Calculated properties

Zr2CuGe4 in Cmcm, Si substituting for Ge (site 3 of 4), 12.5% Si by DFT-r2SCAN → near-Fermi-level density of states (DOS, window half-width ≈ 0.4 eV) 0.278 states/eV per atom
Ti₄Ru in R-3m, (10-10) facet, 5.1 Å thick layer by HSE03 → near-Fermi-level density of states (DOS, window half-width ≈ 0.2 eV) 0.923 states/eV per atom
Ni₃PdAl₄Pb₄ in P-43m by DFT-r2SCAN → volume 19.1 Å^3/atom
PbMgAsO₄Cl in C2/c by DFT-PBEsol → effective mass of electrons 1.54 m_0
KScSe₂ in R3m, (11-20) facet, 17.7 Å thick layer by DFT-r2SCAN → CBM depth below vacuum 2.74 eV
CoNi₂Au₆Ga₆ in R3 by DFT-HSE06 → computed band gap 0.00 eV
InGa₃N₂As₂ in Pm, Se-for-As substitution (Se_As) (next to 3 Ga and 1 In), 1 of 8 replaced by DFT-PBEsol → near-Fermi-level density of states (DOS, window half-width ≈ 0.4 eV) 0.095 states/eV per atom
Bi2WO6 in P42/mnm, neutral Bi vacancy, 36-atom cell by DFT-HSE06 → computed largest energy gap near the Fermi level 0.832 eV, computed energy separation between the highest filled and lowest empty states 0.000 eV
Rb3IrO4 in I4/mmm by vdW-DF2 → max. atomic spin moment ms 0.928 μB
BaInP in Pnma, (100) facet, 15.2 Å thick layer by DFT-HSE06 → computed band gap 0.00 eV
Nb2Mo3 in P4/mmm by DFT-HSE06 (remark: doubtful: it includes the strain energy of another functional's geometry) → E_form -0.12 eV atom⁻¹
Ir₂Pt, (010)-oriented slab, thickness ≈ 12 Å, Cu substituted for the outermost Ir by DFT-r2SCAN → E_vac − EF 5.03 eV
Pb₄AsI₅ in C2/m by PET-MAD-S 1.6+D3(BJ) (machine-learned potential) → bulk elastic modulus 20 GPa
Y4Rh3Au in P4/mmm, neutral Au-on-Rh antisite (site 1 of 2), 32-atom cell, from the pure elements by DFT-PBEsol → E_form -0.04 eV
Zr₂TiPd₃GeSi₂ in Imm2 by DFT-r2SCAN → computed band gap 0.81 eV
BaCrO₄ in I4₁/a by DFT-HSE06 → E_form -2.24 eV atom⁻¹; vs experimental value: BaCrO4 (Pnma): formation enthalpy = -1446 kJ/mol (298 K)